MgBeZn2O4 in No. 121; PBEsol; lowest Γ-point phonon frequency excluding acoustic modes (imaginary reported as negative) 163.8 cm-1; average ε∞ 3.822; mean long-wavelength refractive index 1.955; birefringence Δn (ne − no) 0.003
YBiSbInO6 in No. 146, under an applied pressure of 2 GPa; PBEsol; lowest Γ-point phonon frequency excluding acoustic modes (imaginary reported as negative) 88.21 cm-1; average ε∞ 5.638; mean long-wavelength refractive index 2.375; birefringence Δn (ne − no) -0.098